Calculated properties

Q: What does r2SCAN+rVV10 give for titanium fluoride (TiF$_{4}$) (space group I4/mmm) (NSP calculation)?
A: The density ρ is 3.50 g/cc and the cohesive energy per atom is 5.30 eV/atom.
In the lab, TiF4 (Pnma) shows a density of 2.84 g/cm³ (powder, 283 K) and a cohesive energy of 5.06 eV per atom (heats of formation).

Q: What does DFT (r2SCAN) give for Pr$_{8}$CoV$_{3}$O$_{32}$As$_{4}$ (space group I$\bar{4}$2m) (remark: 4f moments left out)?
A: The largest local moment is 2.38 μB and the magnetisation μ$_{0M}$ is 0.07 T.

Task: estimate the r2SCAN+U result for Mn3In3TiSbO12 (space group R3).
Answer: atomic volume 11.9 A^3/atom

Q: What does DFT (r2SCAN) give for intermetallic SrErPt$_{4}$ (space group F$\bar{4}$3m)?
A: The density ρ is 15.04 g/cc and the D(E$_{F}$) is 0.699 per eV per atom.